compound & system & functional & remark & result \\
\hline
amorphous Si$_{0.8}$Al$_{0.2}$O$_{1.63}$N$_{0.18}$/Si stack & - & r2SCAN with hybrid band edges & a learned potential made the glass; this method failed its lab check & conduction-band offset ΔE$_c$ (Si$_{0.8}$Al$_{0.2}$O$_{1.63}$N$_{0.18}$ minus Si) 2.473 eV; valence-band offset ΔE$_v$ (barrier for holes from Si into Si$_{0.8}$Al$_{0.2}$O$_{1.63}$N$_{0.18}$) 4.635 eV \\
amorphous HfO$_2$ covered by crystalline WC, with 4.5 O/nm² at the interface & - & r2SCAN with HSE06 band edges & a learned potential made the glass; doubtful & Schottky barrier Φ$_p$ 2.829 eV \\
P63/mmc Ru2B3(10-12) on Pmmn Ag3Sn(001) & - & r2SCAN+rVV10 & - & ideal work of separation 2.48 J m⁻²; shortest distance across the interface 2.37 Å; contact potential difference Φ(Ru$_2$B$_3$) − Φ(Ag$_3$Sn) 0.39 eV \\
I$\bar{4}$2d AgGaTe$_2$(110)/R3m GeTe(11$\bar{2}$0) & - & r2SCAN+rVV10 & - & ideal work of separation 0.64 J m⁻²; shortest distance across the interface 2.66 Å; interfacial dipole -0.05 eV \\
amorphous B$_{0.6}$Ti$_{0.4}$O$_{1.46}$N$_{0.16}$/InP stack & - & r²SCAN & a learned potential made the glass; this method failed its lab check & density of the insulating layer 2.364 g/cc; high-frequency dielectric constant of the insulator 3.207 \\
vertical GaS/SbI$_3$ heterostructure of monolayers & - & r2SCAN+rVV10 & - & interlayer binding energy 10.53 meV/Å^2; interlayer distance 3.624 Å; interfacial dipole 0.004 eV \\
Ta$_2$AlC/AlGaN$_2$(0001) Schottky contact & - & r2SCAN with HSE06 band edges & this method failed its lab check & Schottky barrier Φ$_n$ 2.18 eV; Schottky barrier Φ$_p$ 2.00 eV \\
amorphous ZrO$_2$ covered by OsPt & - & r²SCAN & a learned potential made the glass; this method failed a lab check: effective work function on HfO₂ & effective metal work function 4.799 eV \\
amorphous-SiO$_2$/mostly crystalline HfO$_2$ interface with an oxide layer of Gd and Li in a 75:25 ratio & - & r2SCAN with HSE06's opening & a learned potential made the glass; 4f levels left out & theoretical band gap E$_g$ of the slab 4.950 eV \\
film of Fm$\bar{3}$m Pd(111) on R$\bar{3}$m MgCN$_2$(01$\bar{1}$2) & - & r2SCAN+rVV10 with HSE06 band edges & this method failed a lab check: a barrier's change between two metals on one substrate & Schottky barrier Φ$_n$ 3.00 eV; Schottky barrier Φ$_p$ 2.02 eV \\
Ag(001) deposited on MgGa$_2$O$_4$(001) & - & r2SCAN+rVV10 with HSE06 band edges & - & Schottky barrier Φ$_n$ 0.93 eV \\
Ag/GaAs junction, Ag(110) on GaAs(110), with Zn_Ga at the interface & 2.2×10¹⁴ cm⁻² & HSE & an idealized interface; the same calculation in r2SCAN failed its lab check on Si and Ge & energy change on moving the impurity from the main interface site to the Ga site in the bulk of GaAs 0.84 eV; energy change on moving the impurity from the main interface site to the Ga site in the second atomic layer of GaAs 0.26 eV; E(Ga site, 1st atomic layer of GaAs) − E(main interface site) 0.00 eV \\